| crystal | symmetry | functional | result |
|---|---|---|---|
| Rh4AuAl5 | P4/mmm | r2SCAN | mean Bader charge (Rh) -2.15 e; mean Bader charge (Au) -1.59 e; mean Bader charge (Al) 2.04 e |
| TiRuRhSn | F-43m | r2SCAN | energy of formation -0.64 eV/atom |